Q: What does r²SCAN+rVV10 give for monoclinic CaCu2SnGeTe4 (space group Cm, no. 8)?
A: The formation energy is -0.45 eV/atom.

Task: estimate the r²SCAN+rVV10 result for La5GaSe4 (space group I4/m).
Answer: formation energy -1.98 eV/atom

Task: estimate the r²SCAN+rVV10 result for CuAu-I ordered InGaAs2 (space group P-4m2).
Answer: formation energy -0.38 eV/atom

Task: estimate the r²SCAN+U result for Mg2Zn3Ti5O15 (space group R-3).
Answer: formation energy -2.90 eV/atom